First-principles data

| formula | system | method | remark | Pd 3d5/2 core-level binding energy relative to E_F (calibrated against one experimental peak) [eV] | Pd 3d5/2 binding energy shift relative to the substrate peak [eV] |
|---|---|---|---|---|---|
| bare (111)-oriented palladium surface | surface Pd atom (bonded to 9 Pd, and to F of the adsorbate; level with the adsorbate-free surface's top heavy atom; one of 3 alike) beside the adsorbed product of the step WF6 → WF5* + F*, coverage 0.95 × 10¹⁴ cm⁻² | PBEsol ΔSCF on r2SCAN+rVV10 geometries | its lab check passed, but had no case like this; the product may have lower forms | 334.80 | -0.29 |